molecule of O2 occupying an interstice of an amorphous InGaZnO4 network quenched at 3 kelvin per picosecond, at a site beside a void where it rests at charge 0 as a triplet O2 molecule, with O bonded to In at 2.58 Å, and O bonded to no metal, Fermi level at the conduction band minimum, against O2 gas by hybrid DFT (HSE06) (remark: a learned potential made the glass; not checked against measurements, and a related check on crystals missed; without dispersion; one site in one model) -> formation energy of the defect in the 0 charge state 1.28 eV, formation energy of the defect in the -1 charge state 0.32 eV, formation energy of the defect in the -2 charge state -0.34 eV
clean Ru(0001) vs. methylated amorphous SiO2 as a proxy for SiOCH, with Si-CH3 and OH densities of 2.8 and 1.4 nm⁻², initial uptake of bis(cyclopentadienyl)ruthenium after the inhibitor (dimethylamino)trimethylsilane (100 Pa; a full layer wherever it stays), precursor at 10 Pa by transition-state theory on r2SCAN+rVV10 (no better than guessing on published processes) (remark: this method missed its lab check on sticking probabilities; first steps on ideal surfaces, not a film's selectivity; one patch of a glass that a learned potential made; the slab may have a lower form; this approach missed its lab check on selectivity; uptake on Ru(0001) may be too high) -> log10 of the Ru(0001)/SiOCH uptake rate ratio at 150 °C 30.0, log10 of the Ru(0001)/SiOCH uptake rate ratio at 250 °C 24.1, log10 of the Ru(0001)/SiOCH uptake rate ratio at 350 °C 20.1
adlayer of CO on the Si termination of CoSi2(111), 1.12 nm² cell by RPBE//rev-vdW-DF2 (remark: not checked against measurements; the surface itself rearranges; at best metastable in rev-vdW-DF2; a forced packing, past saturation) -> coverage-averaged adsorption energy at 14.3/nm², per adsorbate, negative when stable 0.12 eV
O vacancy near the SiO2/Si(001) interface (model 2), 0.3 Å into the amorphous SiO2 from interface 1, total charge +1, reaction: among the atoms of Si-H-Si, a step that breaks Si-H and forms Si-Si and O-H by DFT (r2SCAN) (remark: one path at one site in one model; a more direct path may be much lower; not checked against measurements) -> E_a (forward) 2.49 eV, reverse reaction barrier 1.53 eV